Simulation summary

formula, space group, theory, absorption of a small sphere in water (400 to 700 nm) [μm²/μm³], absorption of a small sphere in water (700 to 1350 nm) [μm²/μm³]
Pd6CuSb, P4/mmm, r²SCAN, 16, 4.5
HfZrZnAl, "I4̄m2, tetragonal", r²SCAN, 16, 6.0